Calculated properties

OH-terminated amorphous SiO2 (4.1 OH nm⁻²), inhibitor layer of benzoic acid (bound by PhCOOH + OH* → C7H5O2* + H2O), cell footprint 1.45 nm²; optB88-vdW//r2SCAN+rVV10 (remark: r2SCAN+rVV10 missed its lab check on layers' densities and losses; one patch of a glass that a learned potential made; the slab has a lower form); saturation coverage (until sites run out or further molecules gain over 0.7 eV less than the first) 3.4 molecules per nm²